- Fe$_2$La$_2$Se$_5$ (Cmc2$_1$): r²SCAN modulus of elasticity in shear 30 GPa, Young modulus 79 GPa
- ordered Ba$_{1.5}$Sr$_{0.5}$ZnWO$_6$ (R3m): r²SCAN modulus of elasticity in shear 64 GPa, Young modulus 168 GPa
- HgCu$_2$GeTe$_3$S (Cm): r2SCAN+rVV10 modulus of elasticity in shear 23 GPa, Young modulus 61 GPa
- BiTl$_2$Ca (P4/mmm): r2SCAN+rVV10 modulus of elasticity in shear 15 GPa, Young modulus 41 GPa
- Ca2Fe2N3 (C2/m): r²SCAN modulus of elasticity in shear 56 GPa, Young modulus 144 GPa
- Zr$_2$HfC$_3$ (Immm): r²SCAN modulus of elasticity in shear 179.3 GPa, Young modulus 429 GPa
- In$_2$BaP$_2$ (P6$_3$/mmc): r2SCAN+rVV10 modulus of elasticity in shear 35 GPa, Young modulus 87 GPa
- Rb2AlF5 (P4/mmm): r²SCAN modulus of elasticity in shear 18 GPa, Young modulus 45 GPa